compound, symmetry, system, theory, remark, γ_surf [J m-2]
baddeleyite-type hafnia(100) slab, -, 5.0 Å film, DFT-r2SCAN, -, 1.78
Ru3Pt2Ni(010) slab, Cm, 5.4 Å film, HSE03, doubtful: it includes the strain energy of another functional's geometry, 2.25
ThAsS(100) slab, P4/nmm, 7.9 Å film, r2SCAN+SOC, doubtful: it includes the strain energy of another functional's geometry, 0.87
InBiSe2, R3m, "(11-20) surface, 6.3 Å film", DFT-HSE06, -, 0.31
Rh4Ni(001) slab, Immm, 6.6 Å film, DFT-r2SCAN, doubtful, 2.33
Fe6CoPt2Ni(110) slab, P4mm, 7.7 Å film, DFT-HSE06, doubtful: it includes the strain energy of another functional's geometry, 2.10
Ca4AuSnN2(110) slab, Amm2, 4.3 Å film, MACE-MPA-0 (machine-learned potential), -, 0.74
BaNi2Ga2(100) slab, I4/mmm, 4.2 Å film, r2SCAN+rVV10, -, 0.96
Zn2SnGeAs4(100) slab, I-4, 14.4 Å film, r2SCAN+D3(BJ), -, 1.05
La4N2SSe2(010) slab, C2/m, 8.0 Å film, PET-OMat-S (machine-learned potential), -, 0.79
Y4RuPt3, P4/mmm, "(110) surface, 7.3 Å film", DFT-PBEsol, -, 1.38
Li5CuO4, C2/m, "(100) surface, 8.9 Å film", DFT-HSE06, -, 1.50